| crystal | symmetry | system | functional | mean atomic volume [Å^3/atom] |
|---|---|---|---|---|
| GeSi4 | R3m | - | GFN1-xTB (tight binding) | 22.4 |
| AlScMgO4 | R3m | at 4 GPa | PBEsol | 10.5 |
| Hf2SrCaO6 | P4/mmm | - | PBEsol | 13.6 |
| YScLa2O6 | P4/mmm | - | PET-OMat-S (machine-learned potential) | 14.8 |